First-principles data

C2H6 adsorbed on Si-terminated tetragonal MoSi2(112) / detailed balance with unit sticking on r²SCAN+rVV10//rev-vdW-DF2 (remark: the same calculation in rev-vdW-DF2 missed its lab check on binding energies) / base-10 logarithm of the desorption rate constant in s⁻¹ at 200 °C: 11.7 / base-10 logarithm of the desorption rate constant in s⁻¹ at 300 °C: 12.0 / base-10 logarithm of the desorption rate constant in s⁻¹ at 400 °C: 12.2
CH3N(CH2)CH2CH2N(CH3)CH3 ligand loss, Ni(CH3N(CH2)CH2CH2N(CH3)CH3)Cl2* → NiCl2* + CH3N(CH2)CH2CH2N(CH3)CH3*, on the Ni/Si-terminated (111) face of NiSi / r²SCAN+rVV10//rev-vdW-DF2 (remark: the same calculation in rev-vdW-DF2 missed its lab check; the barrier may be far too high, as the path may not begin at the reactant's lowest pose; no saddle, as the path falls straight to the products) / energy of the highest point on the proposed path relative to the adsorbed reactant: 0.39 eV
the reaction SiI3CH3* → SiI2CH3* + I* on Si-terminated TiSi(210) (axes b < c < a) / optB88-vdW//rev-vdW-DF2 (remark: the same calculation in rev-vdW-DF2 missed its lab check; the saddle is mainly another motion than the bond's breaking; the top lies below the separated reactants or products) / apparent activation barrier, referenced to the gas-phase reactant: -2.02 eV
NH3-induced splitting of SiH2(GeH3)-GeH3 (SiGe model cluster) at its Si–Ge bond under aqueous conditions, 3 further explicit waters, etchant at 1 mol/L, direct path with no adduct / ωB97M-V/SMD//B3LYP-D4 (remark: this method missed its lab check) / free energy of the pre-reaction complex with respect to the isolated reactants at 25 °C: 27.6 kJ/mol / ΔG(separated reactants → intermediate) at 25 °C, with the bond cleaved and a new substituent on the central atom: 110.0 kJ/mol / ΔG of TS2 vs. separated reactants (H transfer, 25 °C): 124.9 kJ/mol / Gibbs free energy change from the separated reactants to the product complex at 25 °C: -10.1 kJ/mol
isolated slab with 8 metal-atom layers built from bulk ferroelectric Pca21 HfO2 in the (011) orientation, polar axis c, at -1.5% biaxial strain, bare, faces named by its polarization as cut / LDA on r²SCAN+rVV10 geometries (remark: not checked against measurements; the film left that phase as it relaxed, and what it became depends on the search) / surface excess energy per unit area, averaged over both sides and referenced to the equally strained crystal: 1.578 J/m^2 / E_rel (ref. bulk m-phase, P21/c, at zero strain): 492.0 meV per cation / vacuum level step across the film (positive-polarization side minus negative-polarization side): 0.00 eV
an isolated pair of neutral Fe and Sr atoms, lowest electronic state found, spin-unrestricted / scalar-relativistic r²SCAN / ⟨S²⟩ value at R = 1.2 Å: 0.00 / ⟨S²⟩ value at R = 1.3 Å: 0.00 / ⟨S²⟩ value at R = 1.4 Å: 0.00 / ⟨S²⟩ value at R = 1.5 Å: 2.02 / ⟨S²⟩ value at R = 1.6 Å: 2.03 / ⟨S²⟩ value at R = 1.8 Å: 2.10
SrNi3Ge2 (space group P63/mmc, hexagonal) / PBEsol + Boltzmann transport (remark: the same calculation in r2SCAN missed its lab check) / ρph along the a axis at 373 K: 12.4 μΩ·cm / phonon-limited electrical resistivity along c at 373 K: 226 μΩ·cm / average electrical resistivity over crystal directions at 373 K, phonon scattering only: 18.1 μΩ·cm
OsSi (space group Pm-3m, cubic) / PBEsol / lattice parameter a: 2.934 Å [expt.: a = 2.963 Å (CsCl type)]
Si (space group Fd-3m), cleavage on the (210) plane, cut between atomic planes 0.61 Å apart / r²SCAN / rigid decohesion energy at an opening of 0.15 Å: 0.095 J/m^2 / rigid decohesion energy at an opening of 0.3 Å: 0.344 J/m^2 / rigid decohesion energy at an opening of 0.45 Å: 0.696 J/m^2 / rigid decohesion energy at an opening of 0.6 Å: 1.112 J/m^2 / rigid decohesion energy at an opening of 0.8 Å: 1.714 J/m^2 / rigid decohesion energy at an opening of 1.05 Å: 2.466 J/m^2
Mo(110) (clean surface), Mo atom (in C12H11Mo; bonded to H and 9 C, and to 3 Mo of the surface) of reacted Mo(C6H6)2 (split into C12H11Mo (on Mo) and H (on Mo)), coverage 0.89 per nm² / r²SCAN+rVV10 (remark: other products may be lower) / length of the Mo–H bond: 1.82 Å / minimum Mo–C bond length: 2.20 Å / Mo-C bond length (max): 2.47 Å / shortest bond length Mo-Mo (to the surface): 2.81 Å / longest bond length Mo-Mo (to the surface): 3.07 Å / height z (z = 0 at the top heavy atom of the adsorbate-free surface): 2.5 Å
amorphous indium gallium zinc oxide with an atomic ratio of In:Ga:Zn = 1:2:1, O atom (bonded to 2 In and 2 Ga; 2.53 Å from the defect) at interstitial H (charge -1; as H on metal; nearest metals Zn at 1.6 Å, Ga at 1.8 Å, In at 3.1 Å, Ga at 3.2 Å and Ga at 3.2 Å) / HSE06 on r²SCAN geometries (remark: such values missed their lab check; a learned potential made the glass; usually not the lowest form at this charge) / C_Q(¹⁷O): 3.80 MHz
Ag (space group Fm-3m, cubic), (111) top surface, current in that plane and perpendicular to [10-1], single crystal with fully diffuse surfaces / r²SCAN + a Boltzmann size-effect model / thin-film resistivity at 295 K and 5 nm thickness: 7.60 μΩ·cm / thin-film resistivity at 295 K and 10 nm thickness: 4.92 μΩ·cm / thin-film resistivity at 295 K and 20 nm thickness: 3.44 μΩ·cm
a-Si3N4 with 4.3 F/nm² and 4.3 NH/nm², reaction RuO4 → RuO4* (with its Ru=O added across a bond of the surface's Si, which opens), 1.16 nm² cell / rev-vdW-DF2//r²SCAN+rVV10 (remark: r2SCAN+rVV10 missed its lab check on barriers; its edge-sharing tetrahedra may be unusually reactive; one patch of a glass that a learned potential made; the slab has a lower form) / barrier height measured from the adsorbed state: 0.94 eV / ΔE‡ relative to the separated reactants: 0.47 eV
Ni substituting for Al at the coincidence interface of NiAl(110) with Ru(0001), one antisite atom per 0.93 nm², matched at 8:15 surface cells, rotated by 30°, Ru strained by -0.2% and -2.2% / RPBE (remark: not checked against measurements; an idealized interface, with no sites tried inside the Ru) / impurity segregation energy at the most favourable site with respect to a substitutional lattice site in bulk NiAl (negative = exothermic): -0.18 eV
4H-SiC(0001), with one H on each top Si atom, after adsorbing 6.1 O per nm², 0.98 nm² cell / HSE06//r²SCAN+rVV10 (remark: a rebuilt layer, which a real surface needn't reach; on the hexagonally stacked one of this polytype's two terraces; r2SCAN+rVV10 missed its lab check on level shifts; this coverage is unstable against its neighbours, or a lower structure was missed) / vacuum-level shift ΔE_vac from the unmodified surface, with the slab-interior potential as reference: -2.07 eV
the reaction Al(C2H5)(hfac)* → Al(hfac)* + C2H5* on Al-terminated θ-CuAl2(001), hfac: hexafluoroacetylacetonate / RPBE//rev-vdW-DF2 (remark: this method puts whole depositions too far uphill) / reaction energy for separately adsorbed reactants and products: 0.97 eV
α-cristobalite SiO2(101) with 4.9 single silanols per nm², etch step (*O)3Si(SH) + HF(g) + H2O(g) → (*O)2SiF(SH) + *OH + H2O(g) (HF breaking the Si-O back bond, with H2O as the proton's relay), 1.63 nm² cell / HSE06-D3(BJ)//r²SCAN+rVV10 / calculated pre-reaction bandgap of the thin slab with surface states: 6.45 eV / highest occupied level of the slab relative to the vacuum level before reaction: -7.90 eV / pre-reaction lowest unoccupied energy level of the slab with respect to vacuum: -1.45 eV / calculated Eg (thin slab with surface states, after the step, any gaseous product desorbed): 6.64 eV / slab HOMO energy vs. vacuum after reaction, with any gas-phase product removed: -8.00 eV / E_LUMO − E_vac of the slab (after the step, any gaseous product desorbed): -1.35 eV
a-In-Zn-O (cation ratio In:Zn = 1:5), O atom (bonded to 1 In and 3 Zn; 3.47 Å from the defect) at interstitial H (charge -1; as a hydroxyl; nearest metals Zn at 2.3 Å, Zn at 2.3 Å, Zn at 2.6 Å, Zn at 2.7 Å and Zn at 2.9 Å) / r²SCAN (remark: not checked against measurements; a learned potential made the glass; it may ionize in a larger cell; metals trap two of the electrons, and in HSE06 such forms are almost never as stable as charge +1; without the cell's charged background, about 0.2 eV higher per unit of positive charge; with the core hole its sign may differ) / initial-state O 1s core-level binding energy shift relative to the O average in the defect-free film: -0.19 eV / initial-state contribution to the O 1s binding energy shift, referenced to the same atom with no defect present: 0.06 eV
Rh6Sn5B2 (space group P-62m, hexagonal), r2SCAN structure / LAK + Boltzmann transport with a constant mean free path (remark: the same calculation in r2SCAN missed its lab check) / ordinary RH at 295 K (H ∥ a, low-field limit, negative if electron-like): 2.27 ×10⁻¹⁰ m³/C / low-field ordinary RH (295 K, H ∥ c): -3.96 ×10⁻¹⁰ m³/C / directional mean of the ordinary Hall coefficient for ωcτ ≪ 1 at 295 K (RH < 0 for electrons): 0.193 ×10⁻¹⁰ m³/C
B in place of one Ru atom 4.6 Å below the Ru(10-10) surface / BEEF-vdW on rescaled rev-vdW-DF2 geometries (remark: the same calculation in rev-vdW-DF2 missed its lab check on pure metals) / substitution energy of B for Ru (B referenced to gas-phase BH3 minus 3/2 H2, Ru to solid Ru): 1.09 eV
a-In-Ga-O (cation ratio In:Ga = 3:1), O atom (neighbours Ga at 1.90 Å (which has 4 O), In at 2.11 Å (5 O), In at 2.25 Å (6 O), In at 2.33 Å (6 O)), defect-free, quenched sample 3, 1 eV broadening, energy scale calibrated to ZnO's measured peak / r²SCAN with a full core hole (remark: such values missed their lab check; a learned potential made the glass) / O K-edge absorption onset at a cross section of 0.25 Mb: 532.46 eV / intensity-weighted mean energy of the O K-edge absorption (528–548 eV): 538.10 eV / O K-edge XAS peak position (1st of 2 peaks): 534.9 eV / absorption peak position E_peak at the O K edge (peak 2 of 2): 537.5 eV
amorphous In-Zn oxide (In:Zn = 1:1), O atom (neighbours Zn at 2.14 Å (which has 4 O), In at 2.22 Å (5 O), In at 2.26 Å (6 O), In at 2.28 Å (6 O); 3.08 Å from the defect) at an O vacancy (charge +1; the missing O was bonded to 4 In; nearest metals In at 1.9 Å, In at 2.2 Å, In at 2.7 Å, In at 2.7 Å and Zn at 3.1 Å) / HSE06 on r²SCAN geometries (remark: not checked against measurements; a learned potential made the glass; it may ionize in a larger cell; this form is never the stable one in HSE06) / ¹⁷O isotropic hyperfine coupling constant: -49.1 MHz / smallest-magnitude principal value of the ¹⁷O hyperfine tensor: -39.9 MHz / intermediate-magnitude principal value of the ¹⁷O hyperfine tensor: -40.1 MHz / oxygen-17 principal hyperfine parameter A of largest magnitude: -67.2 MHz
unsupported 6-cation-layer Hf0.5Zr0.5O2 (001) slab cleaved from the monoclinic P21/c phase, Hf and Zr in alternate planes, bare / HSE06 on r²SCAN+rVV10 geometries (remark: this method missed its lab check; the k-mesh can miss a band edge) / IP (bulk VBM, higher-vacuum-level side): 8.43 eV / bulk-referenced ionization potential on the side with the lower vacuum level: 8.33 eV
solid Ru(C5H4Me)(CO)2I, molecular crystal, space group P-1, 2 formula units per primitive cell / rev-vdW-DF2 / average Ru-I bond distance: 2.734 Å / average Ru-C bond distance: 2.151 Å / shortest intermolecular carbon–hydrogen contact distance: 2.79 Å / shortest intermolecular oxygen–hydrogen contact distance: 2.57 Å / shortest intermolecular iodine–hydrogen contact distance: 3.12 Å / shortest intermolecular ruthenium–oxygen contact distance: 4.00 Å